DFT results

Calculations on Mg5NiO6 [C2/m] with r2SCAN+U shifted to the HSE06 gap yield a refractive index n (λ → ∞) of 1.74, an ε∞ of 3.04, a refractive index at 589 nm of 1.76, a Δn(λ → ∞) of 0.002, a birefringence Δn at 589 nm of 0.003 and an Abbe number Vd of 58.